C10H10LiNO3 (C2) | DFT-r2SCAN | refractive indices for light polarised (at θ = 48° from z and φ = 180° from x): 1.564 | refractive indices for light polarised (along b): 1.741 | refractive indices for light polarised (at θ = 42° from z and φ = 0° from x): 1.799
Ag2MgSiS4 (I-42m, No. 121) | DFT-r2SCAN | refractive indices for light polarised (across c): 2.248 | refractive indices for light polarised (along c): 2.393
AuGeP (C2, No. 5) | DFT-r2SCAN | refractive indices for light polarised (at θ = 52° from z and φ = 0° from x): 3.660 | refractive indices for light polarised (at θ = 38° from z and φ = 180° from x): 4.768 | refractive indices for light polarised (along b): 4.856
KAg2AsO4 (I-42m, No. 121) | DFT-r2SCAN | refractive indices for light polarised (across c): 1.959 | refractive indices for light polarised (along c): 1.898
MoSeS (P-6m2) | DFT-r2SCAN | refractive indices for light polarised (across c): 3.940 | refractive indices for light polarised (along c): 2.524
rubidium triborate (RbB3O5) (P2_12_12_1, No. 19) | DFT-r2SCAN | refractive indices for light polarised (along a): 1.471 | refractive indices for light polarised (along b): 1.558 | refractive indices for light polarised (along c): 1.556
NaTPB (C24H20BNa) (I-42m, No. 121) | r2SCAN and r2SCAN+rVV10 | refractive indices for light polarised (across c): 1.693 | refractive indices for light polarised (along c): 1.627
Rb2LiVO4 (Cmc2_1, No. 36) | DFT-r2SCAN | refractive indices for light polarised (along a): 1.667 | refractive indices for light polarised (along b): 1.648 | refractive indices for light polarised (along c): 1.674
MgGa2Te3Se (P1, No. 1) | r2SCAN and r2SCAN+rVV10 | refractive indices for light polarised (at θ = 71° from z and φ = −61° from x): 2.654 | refractive indices for light polarised (at θ = 85° from z and φ = 30° from x): 2.702 | refractive indices for light polarised (at θ = 20° from z and φ = 134° from x): 2.766
NH4Be2(BO3)F2 (R3) | DFT-r2SCAN | refractive indices for light polarised (across c): 1.517 | refractive indices for light polarised (along c): 1.443
TlVO2(SO4)·3H2O (P2_1, No. 4) | DFT-r2SCAN | refractive indices for light polarised (along b): 1.707 | refractive indices for light polarised (at θ = 9° from z and φ = 0° from x): 1.723 | refractive indices for light polarised (at θ = 81° from z and φ = 180° from x): 1.770
Cu2ZnZrS4 (I-42m, No. 121) | DFT-r2SCAN | refractive indices for light polarised (across c): 2.820 | refractive indices for light polarised (along c): 2.920
Nb2P4O15 (P2_1, No. 4) | DFT-r2SCAN | refractive indices for light polarised (at θ = 32° from z and φ = 0° from x): 1.671 | refractive indices for light polarised (along b): 1.676 | refractive indices for light polarised (at θ = 58° from z and φ = 180° from x): 1.711
NH4TiOF3 (Pma2, No. 28) | r2SCAN and r2SCAN+rVV10 | refractive indices for light polarised (along a): 2.070 | refractive indices for light polarised (along b): 1.628 | refractive indices for light polarised (along c): 1.614
Cu2GaAlTe4 (I-4, No. 82) | DFT-r2SCAN | refractive indices for light polarised (across c): 3.163 | refractive indices for light polarised (along c): 3.160
caesium cadmium nitrite (CsCd(NO2)3) (R3, No. 146) | DFT-r2SCAN | refractive indices for light polarised (across c): 1.696 | refractive indices for light polarised (along c): 1.689